First-principles data

crystal	case	method	remark	energy relative to bulk rutile (P42/mnm) and isolated NH3 at 0 K [meV per cation]
a free-standing (100) film of 6 cation layers cut from rutile (P42/mnm) TiO2	2×2 cell, with 1 NH3 taken up on each face per 54 Å² cell	r2SCAN+rVV10	not checked against measurements; these methods wrongly put other TiO2 phases below rutile	206.4